| Crystal | Symmetry | Case | Method | Remark | Result | lab value |
|---|---|---|---|---|---|---|
| tetragonal ordered AlAs<sub>0.25</sub>Sb<sub>0.75</sub> | I-42m | V<sub>Sb</sub><sup>0</sup> (site 3 of 3), supercell size: 32 atoms, reference: pure elements | r2SCAN+rVV10 | - | defect formation energy 4.0 eV | - |
| rhombohedral NiSnSb | R-3m | - | r²SCAN | - | volume 21 Å³ per atom | - |
| B35 iron monogermanide | - | - | HSE06 | - | density of states within about 0.4 eV of the Fermi level 0.335 states/eV per atom; spin polarisation near the Fermi level 4.19 %; largest spin moment on one atom 2.616 μB | ordered moment = 1.67 μB (hexagonal, for Fe, 4.2 K) |
| corundum-type indium sesquioxide | - | Li<sub>In</sub>, on 1 of 12 sublattice sites | HSE06 | - | calculated widest gap near the Fermi level 1.001 eV; calculated gap between filled and empty levels 0.929 eV; net spin moment of the cell 2 μB; largest spin moment on one atom 0.631 μB | undoped In2O3 (corundum (α), R-3c): optical gap = 3.7 eV |
| Mg2LaPd | Cmcm | - | PBEsol | - | elastic Debye temperature 260.2 K | - |
| trigonal Mg<sub>3</sub>La<sub>3</sub>PdAu<sub>2</sub> | P31m | Y<sub>La</sub>, on 1 of 9 sublattice sites | r2SCAN+SOC | - | substitution energy -0.1 eV | - |
| Cu3VSe4 | P-43m | neutral Cu vacancy, 32-atom cell | PBEsol | - | mean outward shift of the defect site's first shell of neighbours -0.107 Å; largest shift of a host atom 0.109 Å | - |
| wolframite-type MgMoO4 | P2/c | Ag substituting for Mo, 1 in 4 | PBEsol | - | substitution energy 11.5 eV | - |
| (100)-oriented tetragonal Pb<sub>3</sub>Sn<sub>2</sub>SeTe<sub>4</sub> surface | I4/mmm | 8.9 Å slab | HSE06 | - | calculated band gap 0.9 eV | - |
| RuGa2 | Fddd | Co substituting for Ru, 1 in 16 | r2SCAN+rVV10 | - | net spin moment of the cell 1 μB; largest spin moment on one atom 0.900 μB | - |
| half-Heusler HfRhAs | F-43m | (110) surface, 12.7 Å film | r2SCAN+SOC | - | ionization potential 3.9 eV | - |
| stannite Cu2ZnGeS4 | I-42m | B substituting for Zn, 1 in 4 | r²SCAN | - | lattice constant a 5.245 Å; lattice constant c 10.51 Å; mean distance from the doped site to its 4 nearest neighbours 1.966 Å; change in volume per atom -2.390 % | - |
| rhombohedral gallium(III) phosphide | R-3m | - | r²SCAN | - | calculated band gap 1.0 eV | GaP (cubic, F-43m): band gap = 2.26 eV (300 K) |
| tetragonal LiBrF<sub>4</sub> | I-4 | - | revTPSS | doubtful: it includes the strain energy of another functional's geometry | energy of formation -1.6 eV per atom | - |
| tetragonal InGa<sub>2</sub>Al<sub>3</sub>P<sub>6</sub> | P-4m2 | Pb<sub>Ga</sub>, on 1 of 4 sublattice sites | r²SCAN | - | lattice constant a 3.957 Å; lattice constant c 16.85 Å; mean distance from the doped site to its 4 nearest neighbours 2.684 Å; change in volume per atom 3.432 % | - |
| (11-20)-oriented rhombohedral Be<sub>6</sub>NiZn surface | R-3m | 5.5 Å slab | PBEsol | - | density of states within about 0.2 eV of the Fermi level 0.374 states/eV per atom | - |
| orthorhombic Sc<sub>2</sub>AsPO<sub>8</sub> | Amm2 | - | DD-RSH-CAM | - | calculated band gap 7.4 eV | - |
| tetragonal NpFe<sub>2</sub>Si<sub>2</sub> | I4/mmm | Cu<sub>Fe</sub>, on 1 of 10 sublattice sites | PBEsol | - | lattice constant a 3.892 Å; lattice constant c 9.413 Å; mean distance from the doped site to its 4 nearest neighbours 2.310 Å; change in volume per atom 0.653 % | - |
| InSbSeTe2 | - | neutral Se vacancy in a sheet, 35-atom cell | r²SCAN | doubtful | electron affinity 4.7 eV | - |
| triclinic NbCrPt<sub>14</sub> | P-1 | - | HSE06 | - | calculated band gap 0.0 eV | - |
| monoclinic GdP<sub>5</sub> | P2<sub>1</sub>/m | - | r²SCAN | - | largest spin moment on one atom 7.066 μB | - |
| Mg4Rh2SnGe | P-6m2 | (11-20) surface, 11.0 Å film | HSE06 | doubtful: it includes the strain energy of another functional's geometry | surface energy 1.1 J/m² | - |
| monoclinic ordered In<sub>0.25</sub>Al<sub>0.625</sub>Ga<sub>0.125</sub>Te<sub>0.5</sub>S<sub>0.5</sub> | Cm | - | LC-ωPBE+SOC | - | calculated band gap 4.3 eV | - |
| (010)-oriented monoclinic barium metavanadate surface | P2<sub>1</sub>/c | 7.9 Å slab | r²SCAN | - | surface energy 0.7 J/m² | - |
| MgSnSi2O6 | C2/c | (001) surface, 5.1 Å film | r²SCAN | - | ionization potential 7.1 eV | - |
| tetragonal AgAl<sub>5</sub> | P4/mmm | V<sub>Al</sub><sup>0</sup> (site 3 of 3), 24-atom simulation cell, Al-rich chemical potentials | PBEsol | doubtful | defect formation energy 0.7 eV | - |
| tetragonal Mn<sub>2</sub>FeCo<sub>2</sub>Ni<sub>7</sub> | P4mm | Re<sub>Mn</sub> (next to 12 Ni), on 1 of 8 sublattice sites | PBEsol | - | density of states within about 0.4 eV of the Fermi level 1.065 states/eV per atom; spin polarisation near the Fermi level 3.46 %; net spin moment of the cell 55.69 μB; largest spin moment on one atom 3.190 μB | - |
| (100)-oriented tetragonal Lu<sub>2</sub>Ni<sub>2</sub>In surface | P4/mbm | 7.2 Å slab | SevenNet-0 (machine-learned potential) | - | surface energy 1.2 J/m² | - |
| (110)-oriented tetragonal ScPt<sub>2</sub>Zn surface | P4/mmm | 9.3 Å slab | HSEsol | doubtful: it includes the strain energy of another functional's geometry | surface energy 1.4 J/m² | - |
| (100)-oriented tetragonal BaZn<sub>2</sub>Bi<sub>2</sub> surface | I4/mmm | 10.0 Å slab | BLYP | - | work function 3.2 eV | - |
| tetragonal SrGaAlS<sub>4</sub> | P4/nbm | - | PBEsol+D3(BJ) | doubtful: it includes the strain energy of another functional's geometry | energy of formation -1.4 eV per atom | - |
| Ca2Pd3Sb | P63/mmc | Sn substituting for Sb, 1 in 6 | r²SCAN | - | lattice constant a 5.644 Å; lattice constant c 8.744 Å; mean distance from the doped site to its 6 nearest neighbours 2.721 Å; change in volume per atom 0.103 % | - |